rev-vdW-DF2 gives the band of the rock of CH3 bonded to N (mixed with the antisymmetric N-C stretch of CH3 bonded to N; the 3rd highest in wavenumber of 3 such; 6 modes per cell) at the reacting site after the step La-O-H* + Hf(NMe2)4 → La-O-Hf(NMe2)3* + HNMe2 (earlier: LaCp3 binds at O-H and loses Cp as CpH, then H2O replaces the grafted group's Cp with OH, releasing CpH (twice)) on α-cristobalite SiO2(101) slab bearing 4.9 single silanols (≡Si-OH) per square nanometer of surface (1.6 nm² cell) (remark: such values missed their lab check in r2SCAN+rVV10; other bonds also changed, which the equation doesn't show; the product may have lower forms) an intensity-weighted centroid of the harmonic frequencies of 1048 cm-1.